DFT results

We ran DD-PBE0 on HSE06 geometries on the (Sb_Si–N_i) defect complex in Si (charge +1, spin 1/2, about Cs symmetry, nucleus: Si with 1 N at 1.77 Å and 3 Si at 2.33 to 2.44 Å, 3.04 Å from the atom with the most spin) (remark: sensitive to the k-mesh) and found that its net spin on the atom (in its Voronoi cell) is 0.017 electrons.